Simulation summary

Compound	Symmetry	System	Functional	Shortest Ag–N bond length, q = +2 [Å]	Shortest Ag–N bond length, q = +1 [Å]	Shortest Ag–N bond length, q = -1 [Å]
ordered Ga₀.₁₂₅Al₀.₈₇₅N	Cm	Ag interstitial (Agᵢ), alloy with ordered site occupancies	DFT-r2SCAN	2.05	2.04	2.01